DFT results

Within DFT-r2SCAN, an O atom (bonded to 1 In and 2 Ga; 2.88 Å from the defect) at an O vacancy holding one H (charge -1; as H on metal; the missing O was bonded to 1 Ga and 3 Zn; nearest metals Zn at 1.8 Å, Zn at 1.9 Å, Zn at 2.0 Å, Ga at 3.0 Å and In at 3.3 Å) in InGaZnO$_4$ with an amorphous structure (remark: such values missed their lab check; a learned potential made the glass; it may ionize in a larger cell; metals trap two of the electrons, and in HSE06 such forms are almost never as stable as charge +1) is found to have a C_Q(¹⁷O) of 5.74 MHz and an EFG asymmetry parameter η of 0.77.